First-principles data

| crystal | symmetry | theory | ionization potential [eV] |
|---|---|---|---|
| (010)-oriented SnAgF6 surface | P-1 | r²SCAN | 9.4 |